BaSrCa₂P₂O [I4mm], -0.5% axial strain in the [001] direction by HSE06 hybrid DFT -> a-axis lattice constant 4.604 Å, unit cell dimension c 16.20 Å, ρ_calc 3.704 g/cm³, mean nearest-neighbour distance 2.663 Å, distance from phosphorus to the closest atom in its first coordination shell 3.079 Å, distance from P to its farthest first-shell neighbor 3.343 Å
Y2GeO5 [Cmc21], +2% biaxial strain in the (001) plane by r2SCAN meta-GGA -> a-axis lattice constant 15.15 Å, lattice constant b 5.580 Å, unit cell dimension c 5.219 Å, ρ_calc 4.973 g/cm³, mean nearest-neighbour distance 1.968 Å, distance from yttrium to the closest atom in its first coordination shell 2.186 Å; vs measured: unstrained Y2GeO5 (phase not stated): density 4.83 g/cm³
MgHf₃N₄ [Pm3̄m] by r2SCAN meta-GGA -> a-axis lattice constant 4.472 Å, ρ_calc 11.43 g/cm³, mean nearest-neighbour distance 2.236 Å
1T-TiSe2 [P-3m1], +1.2% uniaxial strain along [11-20] by r2SCAN+D3(BJ) -> a-axis lattice constant 3.539 Å, unit cell dimension c 6.019 Å, ρ_calc 5.199 g/cm³, mean nearest-neighbour distance 2.542 Å, distance from titanium to the closest atom in its first coordination shell 2.542 Å, distance from Ti to its farthest first-shell neighbor 2.552 Å; vs measured: unstrained TiSe2 (CdI2 type (C6), P-3m1): a = 3.54, c = 5.99 Å; unstrained TiSe2 (hexagonal, P-3m1): density 5.26 g/cm³
GaBNAs [P6̄m2], -3% (0001) biaxial strain by HSE06+D3 -> a-axis lattice constant 3.169 Å, unit cell dimension c 7.213 Å, ρ_calc 4.485 g/cm³, mean nearest-neighbour distance 1.830 Å, distance from boron to the closest atom in its first coordination shell 1.830 Å, distance from B to its farthest first-shell neighbor 1.830 Å
YSc₂AlN₄ [Pmmm] by r2SCAN meta-GGA -> a-axis lattice constant 3.146 Å, lattice constant b 4.621 Å, unit cell dimension c 6.328 Å, ρ_calc 4.726 g/cm³, mean nearest-neighbour distance 2.180 Å
Ti₂VBi [P4/mmm] by r2SCAN meta-GGA -> a-axis lattice constant 3.453 Å, unit cell dimension c 5.950 Å, ρ_calc 8.324 g/cm³, mean nearest-neighbour distance 2.782 Å, average bond length from Ti to its 14 closest atoms 3.047 Å
TeSe2 [C2], -1% uniaxial strain along [010] by HSE06+D3 -> a-axis lattice constant 8.051 Å, lattice constant b 4.333 Å, unit cell dimension c 5.215 Å, ρ_calc 5.215 g/cm³, mean nearest-neighbour distance 2.442 Å, distance from selenium to the closest atom in its first coordination shell 2.380 Å
Al4BAs3Sb2 [R3m] by r2SCAN meta-GGA -> a-axis lattice constant 4.051 Å, unit cell dimension c 50.03 Å, ρ_calc 4.113 g/cm³, mean nearest-neighbour distance 2.413 Å
SrCaO2 [R-3m] by r2SCAN meta-GGA -> a-axis lattice constant 3.517 Å, unit cell dimension c 17.29 Å, ρ_calc 4.295 g/cm³, mean nearest-neighbour distance 2.466 Å
Si₃Se₄ [Pbam] by r2SCAN meta-GGA -> a-axis lattice constant 8.225 Å, lattice constant b 11.07 Å, unit cell dimension c 3.567 Å, ρ_calc 4.090 g/cm³, mean nearest-neighbour distance 2.437 Å, distance from silicon to the closest atom in its first coordination shell 2.415 Å
La2Ru2GeSi [P4mm], at 4 GPa by DFT (PBEsol) -> a-axis lattice constant 4.206 Å, unit cell dimension c 6.829 Å, ρ_calc 7.980 g/cm³, mean nearest-neighbour distance 2.629 Å
Bi₃SbSe₂Te₄ [R3m], +1.5% axial strain in the [11̄00] direction by r2SCAN+D3(BJ) -> a-axis lattice constant 4.328 Å, unit cell dimension c 60.43 Å, ρ_calc 7.267 g/cm³, mean nearest-neighbour distance 3.001 Å, distance from bismuth to the closest atom in its first coordination shell 2.886 Å, distance from Bi to its farthest first-shell neighbor 3.274 Å
cobalt(III) phosphate [C2/m] by r2SCAN+D3(BJ) -> a-axis lattice constant 10.07 Å, lattice constant b 2.673 Å, unit cell dimension c 4.704 Å, ρ_calc 4.527 g/cm³, mean nearest-neighbour distance 1.731 Å, average bond length from P to its 6 closest atoms 1.735 Å
K₂CaH₃F [Immm], -1% (001) biaxial strain by HSE06 hybrid DFT -> a-axis lattice constant 4.363 Å, lattice constant b 4.380 Å, unit cell dimension c 14.15 Å, ρ_calc 1.722 g/cm³, mean nearest-neighbour distance 2.359 Å, distance from hydrogen to the closest atom in its first coordination shell 2.182 Å
GeSi₄C₄Sn [I4̄], -0.75% axial strain in the [001] direction by r2SCAN meta-GGA -> a-axis lattice constant 7.444 Å, unit cell dimension c 4.720 Å, ρ_calc 4.466 g/cm³, mean nearest-neighbour distance 1.982 Å, distance from silicon to the closest atom in its first coordination shell 1.916 Å, distance from Si to its farthest first-shell neighbor 1.933 Å